Calculated properties

r2SCAN run on YCoGa5 (P4/mmm), neutral Co vacancy, 28-atom cell finished: average DOS within approximately ±0.4 eV of the Fermi level = 0.370 states/eV per atom
PBEsol run on rhombohedral Ni₄AuCuSn₂ (R-3m), Al dopant on a Ni site (Al(Ni)) (next to 3 Au, 1 Cu, 6 Ni and 4 Sn), 1 in every 16 substituted finished: average DOS within approximately ±0.4 eV of the Fermi level = 0.498 states/eV per atom
PBE run on L11 PtPd (R-3m) (remark: doubtful) finished: average DOS within approximately ±0.4 eV of the Fermi level = 1.607 states/eV per atom
PBEsol run on β-diniobium nitride, neutral N vacancy (V(N)) (site 2 of 2), 27-atom supercell finished: average DOS within approximately ±0.4 eV of the Fermi level = 0.502 states/eV per atom
SCAN run on tetragonal zirconium trialuminide, Ga dopant on an Al site (Ga(Al)) (site 2 of 3), x_Ga = 4.17% finished: average DOS within approximately ±0.4 eV of the Fermi level = 0.249 states/eV per atom
r2SCAN run on trigonal Nb₂O₃Se (P3m1) finished: average DOS within approximately ±0.4 eV of the Fermi level = 0.677 states/eV per atom
r2SCAN+SOC run on TaMoS3Se (P3m1) finished: average DOS within approximately ±0.4 eV of the Fermi level = 0.331 states/eV per atom
PBEsol run on white tin (tin), Pb at a substitutional site (Pb(Sn)), x_Pb = 12.5% finished: average DOS within approximately ±0.4 eV of the Fermi level = 0.505 states/eV per atom
rSCAN run on cubic Ta (tantalum metal) (Im-3m) finished: average DOS within approximately ±0.4 eV of the Fermi level = 1.243 states/eV per atom
LDA run on TaNbC2 (P-6m2) finished: average DOS within approximately ±0.4 eV of the Fermi level = 0.722 states/eV per atom
vdW-DF run on monoclinic Cs₂CrFeCl₆ (C2/m) (remark: doubtful) finished: average DOS within approximately ±0.4 eV of the Fermi level = 0.496 states/eV per atom, degree of spin polarisation around E_F = -8.23 %
LDA run on orthorhombic Pt₁₀HgPbSi₂ (Pmmm), neutral Si vacancy (V(Si)), 28-atom supercell finished: average DOS within approximately ±0.4 eV of the Fermi level = 0.631 states/eV per atom